DFT results

Task: estimate the r2SCAN result for Na4LiCe3S8 [R-3m, #166].
Answer: NN Ce–S separation 2.75 Å, NN Li–S separation 2.81 Å and NN Na–S separation 2.90 Å

Q: What does r2SCAN give for ScMg3Zn8 [P3m1, #156]?
A: The nearest-neighbour Zn–Zn distance is 2.52 Å, the NN Mg–Zn separation is 2.99 Å and the NN Sc–Zn separation is 2.99 Å.

Q: What does r2SCAN give for SrFeGe3 [I4mm, #107]?
A: The NN Fe–Ge separation is 2.39 Å and the NN Sr–Ge separation is 3.26 Å.

Q: What does r2SCAN+rVV10 give for Bi2SbTe3 [P-3m1, #164]?
A: The NN Sb–Te separation is 3.02 Å, the nearest-neighbour Bi–Bi distance is 3.03 Å and the NN Bi–Te separation is 3.06 Å.

Q: What does r2SCAN give for Ca3Pt4Al7 [C2/m]?
A: The NN Pt–Al separation is 2.51 Å and the NN Ca–Pt separation is 2.95 Å.

Task: estimate the r2SCAN result for Zr2Tc [Cmcm].
Answer: NN Zr–Tc separation 2.70 Å

Task: estimate the r2SCAN result for Zr4ZnGaN2 [P-6m2, #187].
Answer: NN Zr–N separation 2.26 Å, NN Zr–Ga separation 2.92 Å and NN Zr–Zn separation 2.93 Å

Q: What does r2SCAN give for MnFe2Sn3 [Cmmm, #65]?
A: The nearest-neighbour Fe–Fe distance is 2.66 Å, the NN Mn–Sn separation is 2.66 Å and the NN Fe–Sn separation is 2.68 Å.

Q: What does r2SCAN give for RbIrO3 [Cmcm, #63]?
A: The NN Ir–O separation is 1.92 Å and the NN Rb–O separation is 2.82 Å.

Q: What does r2SCAN give for Li3Ag5F8 [R-3m, #166]?
A: The NN Li–F separation is 2.04 Å and the NN Ag–F separation is 2.33 Å.

Q: What does r2SCAN give for Ca9In4 [I4/m, #87]?
A: The NN Ca–In separation is 3.21 Å.

Q: What does r2SCAN+rVV10 give for Sb(SeO3)F [P21/m]?
A: The NN Se–O separation is 1.70 Å and the NN Sb–F separation is 1.97 Å.